Calculated properties

Formula & Case & Functional & Remark & Result \\
\hline
reaction star-C4* → CCC* + C* on Al/Sc-terminated Al3Sc(111) & star-C4: three bare carbon atoms around a fourth & RPBE//rev-vdW-DF2 & - & activation energy (E_a) relative to the adsorbed reactant state 1.94 eV \\
a-InGaZnO4 (cooling rate 3 K/ps) & Zn atom (neighbours O at 1.94, 1.96 and 2.07 Å; H at 1.62 Å; nearest metal Zn at 2.67 Å; 1.62 Å from the defect) at interstitial H (charge -1; as H on metal; nearest metals Zn at 1.6 Å, Zn at 1.7 Å, Ga at 2.7 Å, In at 2.9 Å and In at 3.3 Å) & LAK ΔSCF on r2SCAN geometries & not checked against measurements; a learned potential made the glass; usually not the lowest form at this charge; without the cell's charged background, about 0.2 eV higher per unit of positive charge & XPS chemical shift ΔE_b of the Zn 2p level relative to its mean in the defect-free film 0.12 eV \\
one Sr atom on free-standing monolayer h-BN with a six-atom hole (one ring) whose 6 rim atoms each carry one H & - & r2SCAN+rVV10 & not checked against measurements & energy barrier for passing through the monolayer from the landing site 1.42 eV \\
monoclinic HfO2(-111) hydroxylated to 2.3 bridged and 2.3 terminal OH groups/nm² & Hf atom (in C9H17HfN2O3; bonded to 2 N and 3 C, and to 2 O of the surface) of the adsorbed product of the step O-Hf(C5H5)(NMe2)2* + O3 → O-Hf(NMe2)2(C5H5O3)* (earlier: HfCp(NMe2)3 binds at O-H and loses NMe2 as HNMe2), coverage 0.76 per nm² & PBEsol ΔSCF on r2SCAN+rVV10 geometries & its lab check passed, but had no case like this; its calibration, in a metal, may not carry over; the product may have lower forms; less sure for a transition metal in a compound & binding energy E_b of the hafnium 4f7/2 level with respect to the vacuum level of the surface without adsorbates (calibrated to one measured line) 20.45 eV \\